{"formula": "Al(CH₃CH(CH₂)CH₃)Cl₂ adsorbed on Al/Rh-terminated RhAl(110)", "xc": "rev-vdW-DF2", "minimum adsorbate–surface Al–Rh distance [Å]": 2.45, "shortest bond between an Al atom of the adsorbate and an Al atom of the surface [Å]": 2.98, "minimum adsorbate–surface Cl–Al distance [Å]": 2.47, "minimum adsorbate–surface Cl–Rh distance [Å]": 2.60, "d_Al–C of the adsorbed species [Å]": 1.98, "C-C bond length of the adsorbed species [Å]": 1.53}
{"formula": "the reaction Ni(CH2CHCH2)(Cp)* → Ni(cyclo[CCHCHCHCH])(CH2CHCH2)* + H* on Al/Ni-terminated NiAl(110) precovered with 2.1 CH2CHCH2 per nm²", "case": "0.94 nm² cell", "xc": "optB88-vdW//rev-vdW-DF2", "remark": "the same calculation in rev-vdW-DF2 missed its lab check on clean surfaces' barriers", "E_TS − E_IS, with the adsorbed reactant as initial state [eV]": 1.28, "apparent activation energy relative to the gas-phase reactant [eV]": 0.38, "ΔE_TS relative to the clean surface (gas-phase reference for both) [eV]": 0.18}
{"formula": "C at the coincidence interface of Ru(0001) with O-terminated α-quartz SiO2(0001)", "case": "one solute atom per 0.82 nm², matched at 13:4 surface cells, rotated by 13.9°, SiO2 strained by -0.9% and -0.9%", "xc": "PBEsol", "remark": "the same calculation in r2SCAN missed its lab check; an idealized interface, with no sites tried inside the SiO2; the fracture surfaces are metastable; the bare oxygen-rich face may have a lower form", "Rice-Wang ΔW_sep per solute, solute retained on the cleaved Ru surface (< 0 embrittling) [eV]": -0.48}
{"formula": "P42/nmc-phase Hf₀.₅Zr₀.₅O₂ with 6.25% La and 3.12% Ce cation substitution, compensated by vacancies on 1.56% of the O sites", "case": "fully relaxed, single Zr₁₅Hf₁₄La₂CeO₆₃ SQS", "xc": "r2SCAN+rVV10", "remark": "not checked against measurements", "average high-frequency dielectric constant ε_∞": 4.99}
{"formula": "zinc-blende InAs", "sg": "F-43m", "case": "Ta on In's site, charge +2, no free-carrier scattering, 1e20 defects/cm³", "xc": "PBEsol (partly with r2SCAN force constants) + T-matrix and Boltzmann transport", "remark": "the same calculation in r2SCAN missed its lab check on dopants that give free carriers; the change in the bonds probably reaches beyond the atoms calculated; from a small supercell, whose images affect the defect strongly; the host's gap nearly or wholly closes in this functional", "mean phonon-defect scattering rate at 0.5 THz (mass perturbation only) [ns⁻¹]": 0.029, "mean phonon-defect scattering rate at 1 THz (mass perturbation only) [ns⁻¹]": 1.7, "mean phonon-defect scattering rate at 1.5 THz (mass perturbation only) [ns⁻¹]": 12, "mean phonon-defect scattering rate at 2 THz (mass perturbation only) [ns⁻¹]": 7.6}
{"formula": "monoclinic HfO₂(1̄11) hydroxylated to 2.3 bridged and 2.3 terminal OH groups/nm²", "case": "C atom (in C6H15HfN2; bonded to 2 H, N and C) of the adsorbed product of the step O-Hf(NEtMe)3* → O-Hf(NEtMe)(NMeCHMe)* + HNEtMe (earlier: Hf(NEtMe)4 binds at O-H and loses NEtMe as HNEtMe), adsorbate coverage of 0.76 per nm²", "xc": "PBEsol ΔSCF on r2SCAN+rVV10 geometries", "remark": "its lab check passed, but had no case like this; the product may have lower forms", "C 1s BE (vs. E_vac of the adsorbate-free surface, one-point calibration to experiment) [eV]": 290.71}
{"formula": "amorphous Si₃N₄ with NH₂ and NH surface densities of 4.3 and 4.3 nm⁻²", "case": "etch step (*N)2(*NH)Si(NH2) + H2O(g) → (*N)2(*NH)Si(OH) + NH3(g) (H2O replacing NH2), initial d(Si-N) = 1.71, 1.71, 1.81, 1.85 Å at the reacting Si, 1.71 Å bond broken, cell area 1.16 nm²", "xc": "HSE06-D3(BJ)//r2SCAN+rVV10", "remark": "not checked against measurements; one patch of a glass that a learned potential made; one site of one small amorphous model; the surface is metastable, as it has a lower form", "initial-state adsorption energy E_ad (negative for binding) [eV]": -0.42, "net energy change from separated reactants to separated products at the best site located [eV]": -0.58}
{"formula": "Hf₀.₅Zr₀.₅O₂:Ga (Pca2₁, 18.8% cation-site substitution, 4.69% of O sites vacant for charge balance)", "case": "fully relaxed, single Hf₁₃Zr₁₃Ga₆O₆₁ SQS", "xc": "r2SCAN+rVV10", "average clamped static dielectric constant": 22.6, "static dielectric constant along the long a axis at fixed strain": 20.5, "static dielectric constant along b at fixed strain": 23.6, "static relative permittivity ε_r along the polar c-axis at constant strain": 23.6}